compound	system	method	remark	result
bare, unpassivated (-111) surface of the monoclinic polymorph of HfO2	surface Hf atom (bonded to 6 O, and to Br of the adsorbate; 1.3 Å below the adsorbate-free surface's top heavy atom) beside reacted HBr (split into Br (on Hf) and H (on O)), surface coverage 0.76 nm⁻²	r²SCAN+rVV10	other products may be lower	min. Hf-O bond distance 2.05 Å; longest Hf–O bond 2.22 Å; Hf(surface)-Br(adsorbate) bond distance 2.72 Å
OH-terminated α-cristobalite SiO2(101) bearing 4.9 single Si–OH groups per square nanometer	Hf atom (in C2H7HfO2S; bonded to 2 O and S, and to 2 O of the surface) of the adsorbed product of the step O-Hf(OMe)3* + H2S → O-Hf(OMe)2(SH)* + MeOH (earlier: Hf(OMe)4 monomer binds at O-H and loses OMe as MeOH), surface coverage 0.61 nm⁻²	r²SCAN+rVV10	the product may have lower forms	min. Hf-O bond distance 1.88 Å; longest Hf–O bond 1.96 Å; bond length d(Hf-S) 2.51 Å; closest Hf–O contact distance to the surface 1.95 Å; maximum Hf–O bond distance to the substrate 2.41 Å; vertical distance above the highest heavy atom of the adsorbate-free surface 1.3 Å